Computed values

crystal & system & method & remark & result \\
\hline
amorphous HfO$_2$ film surface with an areal OH density of 6.7/nm² & reaction [C5H7O2]* + HfCpCl3 → Cl* + [C5H7O2]Hf(C5H5)Cl2* (HfCpCl3 = trichloro(cyclopentadienyl)hafnium) at a full inhibitor layer of acetylacetone (enol) (bound by Hacac + OH* → C5H7O2* + H2O; 3.3 per nm²), less one molecule per cell,, A = 1.19 nm² per cell & ωB97M-V//r²SCAN+rVV10 & not checked against measurements; in the adsorbed product the ligand only bridges to the surface; one patch of a glass that a learned potential made & final-state energy with products adsorbed, relative to reactants at infinite separation -0.65 eV \\
bare TiN(100) & reaction Co(CO)3(NO) → O* + C3CoNO3* at a full inhibitor layer of butanethiol (bound by BuSH → C4H9S* + ½ H2; 5.6 per nm²), 1.78 nm² cell, gas at 10 Pa & transition-state theory on rev-vdW-DF2//r²SCAN+rVV10 & not checked against measurements; a higher saddle may lie on the way; an unconfirmed saddle; the inhibitors move aside, over an unknown barrier; the reference layer relaxed to a lower form; with estimated vibrations & log10(k_−1/s⁻¹) for the reverse step at 250 °C -0.4; log10 of the reactive sticking coefficient at 250 °C -32.5 \\
clean Cu(100) surface & reaction MoCl5 → MoCl4* + Cl* at a full inhibitor layer of aniline (bound by aniline → C6H6N* + ½ H2; 3.9 per nm²), 1.01 nm² supercell, gas pressure 10 Pa & transition-state theory on r²SCAN+rVV10 & not checked against measurements; from a constrained structure, not a true saddle; the adsorbed precursor is ionized, so this holds only at about one per cell; the inhibitors move aside, over an unknown barrier; the top may be a constrained point on the way into the layer; with estimated vibrations & Arrhenius parameter E$_a$ for the rate constant from the adsorbed state at 400 °C 1.10 eV; log10 of the prefactor of the reaction from the adsorbed state in s⁻¹ at 400 °C 12.9; log10(k/s⁻¹) from the adsorbed state at 400 °C 4.7; log10 of the one-way (forward) rate per site in s⁻¹ at 400 °C, with no reverse reaction 0.4 \\
amorphous SiO2 with 4.1 OH per nm² & dicarbonyl(cyclopentadienyl)cobalt adsorbed on a full inhibitor layer of acetic acid (bound by AcOH + OH* → C2H3O2* + H2O; 3.4 per nm²), 1.45 nm² cell & HSE06-D3(BJ)//r²SCAN+rVV10 & not checked against measurements; one patch of a glass that a learned potential made; the slab has a lower form & adsorption energy of the intact molecule, negative when bound -0.66 eV \\
clean Ru(0001) surface & reaction MeSO3H → CH3O3S* + H* (by C-H scission; MeSO3H = methanesulfonic acid), A = 1.01 nm² per cell & r²SCAN+rVV10 & this method missed its lab check on barriers; a lower, reacted state exists & E$_a$ from the adsorbed state 0.58 eV \\
clean W(110) surface & reaction HfCl4 → HfCl3* + Cl* at a full inhibitor layer of (3-aminopropyl)triethoxysilane (bound by APTES → SiC7H18NO2* + C2H5O*; 1.3 per nm²), A = 1.48 nm² per cell & r²SCAN+rVV10 & not checked against measurements; from a constrained structure, not a true saddle; the inhibitors move aside, over an unknown barrier; the reference layer relaxed to a lower form; the top may be a constrained point on the way into the layer & TS energy relative to separated reactants -0.14 eV; transition-state destabilization by the inhibitor (positive if raised), inhibited minus uninhibited surface at their respective best sites 2.88 eV \\
amorphous WO$_3$ with 4.1 OH/nm² (model of the native oxide on W) & reaction [C2H3O2]* + MoCl5 → Cl* + [C2H3O2]MoCl4 at a full inhibitor layer of acetic acid (bound by AcOH + OH* → C2H3O2* + H2O; 3.4 per nm²), less one molecule per cell,, 1.46 nm² supercell, gas pressure 10 Pa & transition-state theory on HSE06-D3(BJ)//r²SCAN+rVV10 & not checked against measurements; from a constrained structure, not a true saddle; one patch of a glass that a learned potential made; with estimated vibrations & Arrhenius parameter E$_a$ for the rate constant from the adsorbed state at 400 °C 1.50 eV; log10(k/s⁻¹) from the adsorbed state at 400 °C 2.0; log10(k_−1/s⁻¹) for the reverse step at 400 °C 6.1; log10 of the reactive sticking coefficient at 400 °C -6.9 \\
amorphous Si$_3$N$_4$ with 4.3 NH$_2$ and 4.3 NH per 100 Å² of surface & reaction [C8H18O3P]* + Ru(tmm)(CO)3 → [C8H18O3P]Ru(tmm)(CO)2* + CO (Ru(tmm)(CO)3 = tricarbonyl(trimethylenemethane)ruthenium) at a full inhibitor layer of octylphosphonic acid (bound by OctPO3H2 + NH2* → PC8H18O3* + NH3; 4.3 per nm²), less one molecule per cell,, A = 1.16 nm² per cell & optB88-vdW//r²SCAN+rVV10 & not checked against measurements; a lower path may exist; a structure isn't fully relaxed; energies may be too low, as the slab itself rearranged; from a constrained structure, not a true saddle; its edge-sharing tetrahedra may be unusually reactive; one patch of a glass that a learned potential made; the reference layer relaxed to a lower form; the slab has a lower form & TS energy relative to separated reactants 4.31 eV; E$_a$ from the adsorbed state 5.25 eV \\